Computed values

r2SCAN+rVV10 gives the reaction O-H* + (O)2ZrCl2* → (O)3ZrCl* + HCl (later ligand exchange; following O-H* + ZrCl4 → O-ZrCl3* + HCl and then O-H* + O-ZrCl3* → (O)2ZrCl2* + HCl; the grafted Zr is bonded to two O and one OH of the surface) on OH-covered a-SiO2 with 4.1 OH nm⁻² (slab model with a 1.45 nm² lateral cell) (remark: one patch of a glass that a learned potential made) a R(H-Cl) in the transition-state geometry, new bond of 1.29 angstrom, a TS bond length of the O–H bond that is cleaved of 2.17 angstrom, a TS bond length of the Zr–Cl bond that is cleaved of 2.92 angstrom and a lower bound on the imaginary mode frequency at the first-order saddle point of 78 1/cm.